First-principles data

We ran MACE-MPA-0 (machine-learned potential) on SiV2 (space group P6_3/mmc) and found that its formation energy is -0.39 eV per atom.
When MoSe8TiW2 (space group Pmm2) (+2% biaxial strain parallel to (010)) is calculated with GFN1-xTB (tight binding), the volume is 19.6 Å³ per atom.
When TaNbV2O10 (space group Pm) is calculated with PET-OMAD-S (machine-learned potential) (remark: without LO-TO splitting), the highest zone-center phonon frequency is 986 cm⁻¹.
We ran LDA on Ge2SiSn (space group Pm) (+1% strain applied along the [001] axis) (remark: doubtful: the gap is so narrow that the bands may be crossed or inverted) and found that its theoretical smallest direct gap is 0.053 eV.